Calculated properties

rhombohedral BiMn2S (space group R-3m)
functional: hybrid DFT (HSE06)
N(E) within ~0.2 eV of EF: 0.182 states/eV per atom
DOS spin polarization near EF: 0.63 %
largest on-site spin moment: 4.572 Bohr magnetons

orthorhombic Al4CuCoIr2 (space group C222)
functional: PBEsol+SOC
N(E) within ~0.2 eV of EF: 0.601 states/eV per atom
largest on-site spin moment: 0.985 Bohr magnetons
maximum absolute site-resolved orbital moment m_orb: 0.083 Bohr magnetons

CaCrMnP2 (space group I-4m2), +3% biaxial strain in the (100) plane, other dimensions held
functional: BLYP
N(E) within ~0.2 eV of EF: 0.633 states/eV per atom
DOS spin polarization near EF: -24.02 %
largest on-site spin moment: 1.638 Bohr magnetons

orthorhombic CuCo2Y2 (space group Immm)
functional: DFT (PBEsol)
N(E) within ~0.2 eV of EF: 0.896 states/eV per atom
DOS spin polarization near EF: -12.56 %
G_VRH: 36.29 GPa
Young's modulus (Voigt–Reuss–Hill average): 97.70 GPa
largest on-site spin moment: 0.236 Bohr magnetons
ν_VRH: 0.346